Simulation summary

NaLa<sub>3</sub>Fe<sub>4</sub>O<sub>12</sub> (I4/mmm); r²SCAN; magnetization M: 0.0 Bohr magnetons per atom
tetragonal RbK3S2 (#115); HSE; calculated E<sub>g</sub> (direct): 3.17 eV; D<sub>calc</sub>: 2.08 g/cm^3
WNiSi (Cmcm), spin-paired calculation; r²SCAN; K<sub>0</sub>: 289 GPa
GaRuO<sub>4</sub> (P2<sub>1</sub>/c); HSE; calculated bandgap: 1.7 eV
Li<sub>7</sub>TbCd<sub>2</sub> (P4/mmm); r²SCAN (remark: 4f moments left out; the magnetic order is undecided); maximum local magnetic moment: 0.11 μB; net magnetization: 0.01 T; absolute value of the spin polarization at E<sub>F</sub>: 13 %; ferromagnetic stabilization energy relative to the lowest competing magnetic order: 3 meV per magnetic atom
Ni<sub>2</sub>Mn<sub>3</sub>O<sub>6</sub> (C2); r2SCAN+U; maximum local magnetic moment: 4.16 μB
Ca<sub>3</sub>Mn<sub>4</sub>Si<sub>4</sub> (I4/mmm); r²SCAN; magnetization M: 0.0 Bohr magnetons per atom
Fe<sub>2</sub>(TeO<sub>3</sub>)<sub>3</sub> (P6<sub>3</sub>/m); r2SCAN+U; magnetization M: 0.0 Bohr magnetons per atom